Simulation summary

r²SCAN gives a Cu substitutional on Al (Cu_Al) in V2AlC MAX phase (25% Cu) a density of states within about 0.4 eV of the Fermi energy of 0.559 states/eV per atom.
LDA predicts that tetragonal Cr3NAs (I4/mcm) has a density of states within about 0.4 eV of the Fermi energy of 1.113 states/eV per atom and a max. atomic spin moment ms of 0.000 Bohr magnetons.
SOGGA gives In6NPSb4 (Pmm2) a density of states within about 0.4 eV of the Fermi energy of 0.130 states/eV per atom.
LDA gives tetragonal Fe5GaP (P4/mmm) a density of states within about 0.4 eV of the Fermi energy of 1.004 states/eV per atom, a spin polarization near EF of -47.71 % and a max. atomic spin moment ms of 2.263 Bohr magnetons.
r²SCAN+rVV10 gives TaNb2MoC2 (P3m1) a density of states within about 0.4 eV of the Fermi energy of 0.354 states/eV per atom.
HSE gives Y substituting for Nb in AlB2-type NbB2 (P6/mmm) (1 in 8) a density of states within about 0.4 eV of the Fermi energy of 0.277 states/eV per atom.
rev-vdW-DF2 predicts that a Pb substitutional on In (PbIn) in tetragonal HfTi2In (P4/mmm) (1 in 8) has a density of states within about 0.4 eV of the Fermi energy of 1.238 states/eV per atom.
HSE gives monoclinic PtPdSi (Pm) a density of states within about 0.4 eV of the Fermi energy of 0.162 states/eV per atom.